Ti2Sn3O10(110) (space group P-421m, no. 113); r2SCAN; E_surf: 0.98 J/m^2